| Formula | Symmetry | Case | Functional | Remark | Result |
|---|---|---|---|---|---|
| TaNbW2C2N2 | Pm, No. 6 | superlattice with a 2 + 2 repeat | GGA-PBEsol | - | electronic density of states near the Fermi level (within about 0.4 eV) 0.135 states/eV per atom |
| Ti2GaC MAX phase | - | - | RPBE | - | electronic density of states near the Fermi level (within about 0.4 eV) 0.373 states/eV per atom |
| Nb2Ta2S3Te3Se2 | P3m1, No. 156 | - | vdW-DF | - | electronic density of states near the Fermi level (within about 0.4 eV) 0.755 states/eV per atom |
| NbW2 | Fmmm, No. 69 | - | vdW-DF-C09 | - | electronic density of states near the Fermi level (within about 0.4 eV) 0.476 states/eV per atom |
| Co3Ir | P63/mmc, No. 194 | - | r²SCAN | - | electronic density of states near the Fermi level (within about 0.4 eV) 0.869 states/eV per atom; spin polarisation in the vicinity of the Fermi level -49.27 %; largest on-site spin moment 1.957 μ_B |
| Co2Pt2CuNi | Pmm2, No. 25 | superlattice with a 1 + 1 repeat | DFT-LDA | doubtful: the average over energy may be far from the value at the Fermi level itself, and can even change the other way | electronic density of states near the Fermi level (within about 0.4 eV) 1.056 states/eV per atom |
| TaMoSe4 | P-6m2, No. 187 | - | SCAN | - | electronic density of states near the Fermi level (within about 0.4 eV) 0.339 states/eV per atom |
| HfVAl2Sb2 | F222, No. 22 | - | GGA-PBEsol | - | electronic density of states near the Fermi level (within about 0.4 eV) 0.491 states/eV per atom |
| NbMoSe2S2 | Cm, No. 8 | superlattice with a 1 + 1 repeat | optB88-vdW | doubtful | electronic density of states near the Fermi level (within about 0.4 eV) 0.480 states/eV per atom |
| TiSiGe2 | P-4m2 | 1 + 1 superlattice | GGA-PBE | - | electronic density of states near the Fermi level (within about 0.4 eV) 0.615 states/eV per atom |
| BaTaO3 | Pm-3m, No. 221 | - | GGA-PBE | doubtful | electronic density of states near the Fermi level (within about 0.4 eV) 0.227 states/eV per atom |
| TiAlW4 | Cmmm, No. 65 | superlattice with a 1 + 1 repeat | r2SCAN+rVV10 | - | electronic density of states near the Fermi level (within about 0.4 eV) 0.624 states/eV per atom |
| Sn | P63/mmc, No. 194 | - | GGA-PBEsol | doubtful | electronic density of states near the Fermi level (within about 0.4 eV) 0.568 states/eV per atom |
| ZrWGe2Si2 | Amm2 | - | GGA-PBE | - | electronic density of states near the Fermi level (within about 0.4 eV) 0.365 states/eV per atom |
| A15 Mo3Ge | - | - | SCAN | - | electronic density of states near the Fermi level (within about 0.4 eV) 0.454 states/eV per atom |
| NiPtFe2 | P4/mmm | 4 + 4 superlattice | LDA (VWN) | - | electronic density of states near the Fermi level (within about 0.4 eV) 0.927 states/eV per atom; spin polarisation in the vicinity of the Fermi level -45.79 %; largest on-site spin moment 2.797 μ_B |
| TiWAlC | P63mc | - | r²SCAN | - | electronic density of states near the Fermi level (within about 0.4 eV) 0.400 states/eV per atom |
| Ti2Cr2CN3 | Cmmm, No. 65 | superlattice with a 1 + 1 repeat | revTPSS | - | electronic density of states near the Fermi level (within about 0.4 eV) 0.506 states/eV per atom; spin polarisation in the vicinity of the Fermi level 23.82 %; largest on-site spin moment 1.843 μ_B |
| Ti2SSe2Te | Pm, No. 6 | - | rev-vdW-DF2 | - | electronic density of states near the Fermi level (within about 0.4 eV) 0.634 states/eV per atom |
| TiTaW | Imma, No. 74 | - | GGA-PBEsol | doubtful | electronic density of states near the Fermi level (within about 0.4 eV) 0.786 states/eV per atom |
| Mg4ZnCdAs4 | P-4m2, No. 115 | superlattice with a 2 + 2 repeat | GGA-PBE | doubtful: the k-mesh, or the interpolation on it, may be too coarse | electronic density of states near the Fermi level (within about 0.4 eV) 0.157 states/eV per atom |
| ZrSnS2Te2 | P3m1 | - | PBE+D3(BJ) | - | electronic density of states near the Fermi level (within about 0.4 eV) 0.324 states/eV per atom |
| Hf3Zr3C2N2 | Pm | 2 + 2 superlattice | r²SCAN | - | electronic density of states near the Fermi level (within about 0.4 eV) 0.463 states/eV per atom |
| CrSiMo2N4 | P-6m2, No. 187 | superlattice with a 1 + 1 repeat | GGA-PBE | - | electronic density of states near the Fermi level (within about 0.4 eV) 0.489 states/eV per atom |